Q: What does RPBE at r2SCAN's lattice give for a native silicon interstitial (Si_i) in β-Si3N4 (charge +3, Cs symmetry, local vibrational mode: the 2nd highest of 2 found about its light atoms, mostly of atoms other than the defect's Si, in a phonon gap) (remark: its lab check passed, but had no case like this; further local modes may be missing; may lie within the host's longitudinal optical band)?
A: The harmonic wavenumber is 756 cm-1.

Task: estimate the RPBE at r2SCAN's lattice result for a beryllium-on-hafnium substitution (BeHf) in monoclinic HfO2 (charge -2, C1 symmetry, local vibrational mode: the highest of 2) (remark: its lab check passed, but had no case like this).
Answer: harmonic wavenumber 989 cm-1